Crystal & Space group & System & Functional & Remark & Result \\
\hline
Na2ThTeO6 & P21 & element: Th & PBEsol, harmonic & - & lowest optical phonon at Γ (negative if imaginary) by PBEsol 81 cm⁻¹; highest phonon at Γ without the LO shift by PBEsol 761 cm⁻¹; lowest phonon among the waves that double the cell (negative if imaginary) by PBEsol 36 cm⁻¹; most imaginary phonon (negative, or 0 if there is none) by PBEsol 0 cm⁻¹; top of the phonon spectrum by PBEsol 788 cm⁻¹; mean phonon frequency by PBEsol 318 cm⁻¹ \\
Co2F7 & P-1 & - & r2SCAN+U & - & formation energy -1.86 eV per atom \\
orthorhombic CaLaOCl3 & Cmmm & - & r2SCAN+rVV10 & - & density 3.62 g/cm³; cohesive energy 5.21 eV/atom \\
cubic MgHfF6 & Fm-3m & - & G0W0 from r2SCAN & - & theoretical excess of the least direct gap over the band gap by G0W0, before the exciton 0.00 eV \\
monoclinic K2FeAlO4 & Pc & - & PBE & - & density 2.93 g/cm³; energy above competing phases 67 meV/atom; cohesive energy 4.79 eV/atom \\
ScTc2Si & Cmcm & - & r2SCAN & - & volume 15.4 Å³ per atom \\
ZnMn6O7 & R-3 & - & r2SCAN+U & - & density 5.58 g/cm³ \\
tetragonal KCoO2 & I-42d & - & HSE06 & - & theoretical band gap 2.81 eV \\
cubic K3InBr3Cl & Pm-3m & - & HSE06 & - & theoretical least direct gap 2.53 eV \\
tetragonal Cu2Al3AsSe4 & I-4m2 & - & r2SCAN & - & density 4.55 g/cm³; energy above competing phases 13 meV/atom; cohesive energy 3.87 eV/atom \\
tetragonal CsNa2NbSe4 & I-42m & - & PBE & - & magnetic moment 0.00 μB per atom \\
trigonal CrMnFe2 & P-3m1 & spin-unpolarized & PBE & - & shear modulus 125 GPa; Young's modulus 327 GPa \\
rhombohedral CuBS2 & R-3m & - & r2SCANh & - & formation energy 0.27 eV per atom \\
AgCo2SeCl3 & P2221 & - & r2SCAN & - & largest atomic moment 2.45 μB; magnetisation 0.00 T; lead of parallel spins over the best other order -49.5 meV per magnetic atom \\
orthorhombic LuAcS3 & Cmcm & gap: HSE06, wavelength: 589, thickness: 500 & r2SCAN+rVV10 with independent particles and HSE06's gap, where absorption reaches 1 per μm & by direct transitions alone, 1.09 eV above the indirect gap & photon energy at which absorption reaches 1 per μm 2.80 eV \\
Cs2NaTlBr6 & Fm-3m & - & r2SCAN+rVV10 & - & density 4.65 g/cm³; energy above competing phases 9 meV/atom; cohesive energy 2.86 eV/atom \\